Calculated properties

According to r2SCAN+rVV10, NaAgCdCl4 (Imma, No. 74) has an electron density of states mass of 0.36 m_e, an effective density of conduction states at 300 K of 5.3e+18 per cm³, a distance to the next conduction band of 1.21 eV, a hole mass of 4.1 m_e, a hole density of states mass of 11 m_e and an effective density of valence states at 300 K of 8.7e+20 per cm³. At the r2SCAN meta-GGA level, Pd2Pt5Sn (Pbam, No. 55) shows a calculated band gap with spin-orbit coupling of 0.00 eV. At the r2SCAN meta-GGA level, Mg3RhIn (C2/m, No. 12) shows a mean Bader charge (Mg) of 1.45 e, a mean Bader charge (Rh) of -2.89 e and a mean Bader charge (In) of -1.46 e. According to r2SCAN meta-GGA, Zr2Co4P3 (P-62m, No. 189) has an electrons per atom (filled shells, Zr 4d) of 3.3, a band centre from the Fermi level (filled shells, Zr 4d) of -3.20 eV, an electrons per atom (filled shells, Co 3d) of 7.9, a band centre from the Fermi level (filled shells, Co 3d) of -2.16 eV, an electrons per atom (filled shells, P 3p) of 3.7 and a band centre from the Fermi level (filled shells, P 3p) of -5.32 eV. At the r2SCAN+rVV10 level, Sr3Cu2Sb4 (C2/m, No. 12) (remark: metallic, and in good metals electrons carry most of the heat) shows a bulk over shear modulus of 2.18, a longitudinal sound speed of 3.52 km/s, a transverse sound speed of 1.88 km/s, a mean sound speed of 2.10 km/s, a Debye temperature of 205 K and a minimum lattice thermal conductivity of 0.44 W/(m K). According to r2SCAN+rVV10, Zr2Te2Se (P-3m1) (remark: metallic, and in good metals electrons carry most of the heat) has a bulk over shear modulus of 1.80, a longitudinal sound speed of 3.29 km/s, a transverse sound speed of 1.86 km/s, a mean sound speed of 2.07 km/s, a Debye temperature of 206 K and a minimum lattice thermal conductivity of 0.44 W/(m K). At the r2SCAN meta-GGA level, CuHfZrS4 (Imma, No. 74) shows a quadrupole coupling size (Hf) of 393 MHz, a highest NQR line (Hf) of 76.5 MHz, a field gradient Vzz (Zr) of 1.87 ×10²¹ V/m², a field gradient's asymmetry (Zr) of 0.80, a quadrupole coupling size (Zr) of 7.96 MHz and a highest NQR line (Zr) of 2.18 MHz. At the r2SCAN meta-GGA level, Ag5Al (Cm) shows a field gradient Vzz (Al) of -0.16 ×10²¹ V/m², a field gradient's asymmetry (Al) of 0.04, a quadrupole coupling size (Al) of 0.567 MHz and a highest NQR line (Al) of 0.170 MHz. According to r2SCAN meta-GGA, the 193Ir Mössbauer spectrum of Ba2HfIrO6 (Fm-3m) has an isomer shift against Ir metal (Ir) of -1.22 mm/s and a quadrupole splitting (Ir) of 0.00 mm/s. At the HSE06 hybrid DFT level, ErAs (Fm-3m) (remark: 4f levels left out) shows a calculated band gap of 0.00 eV. At the r2SCAN+U+rVV10 shifted to the HSE06 gap level, Fr2WI6 (Fm-3m) shows a refractive index at long wavelengths of 2.25, an electronic permittivity of 5.08, a refractive index at 589 nm of 2.28, an onset of direct absorption at 1 per μm of 1.39 eV, a calculated onset above band gap of 0.31 eV and an onset of direct absorption at 10 per μm of 1.61 eV. According to r2SCAN+U, hexagonal dirubidium hexafluoromanganate has an electrons per atom (filled shells, Rb 4p) of 6.0, a band centre from the valence band top (filled shells, Rb 4p) of -6.54 eV, an electrons per atom (filled shells, Mn 3d) of 4.6, a band centre from the valence band top (filled shells, Mn 3d) of -3.01 eV, an electrons per atom (filled shells, F 2p) of 5.6 and a band centre from the valence band top (filled shells, F 2p) of -1.51 eV.